## Se-doped 2H-WS₂ (P63/mmc) with 1% of S sites substituted (3.7×10²⁰ cm⁻³), periodically doped layered bulk, dopants neutral, r2SCAN+rVV10 cell kept as before doping
r²SCAN+rVV10 results
remark: not checked against measurements
average linear lattice strain if the cell were allowed to relax: 0.056 %
strain along the c axis if the cell were allowed to relax: 0.093 %
in-plane lattice strain (⊥ c) on relaxing the cell: 0.037 %
(Δa/a)/N_dopant: 1.51 Å³
calculated ΔEg from dopant-induced strain only: 0.004 eV

## S-doped 2H-WSe₂ (P63/mmc) with 1% of Se sites substituted (3.2×10²⁰ cm⁻³), periodically doped layered bulk, dopants neutral, r2SCAN+rVV10 cell kept as before doping
r²SCAN+rVV10 results
remark: not checked against measurements
average linear lattice strain if the cell were allowed to relax: -0.037 %
strain along the c axis if the cell were allowed to relax: -0.026 %
in-plane lattice strain (⊥ c) on relaxing the cell: -0.042 %
(Δa/a)/N_dopant: -1.14 Å³
calculated ΔEg from dopant-induced strain only: -0.001 eV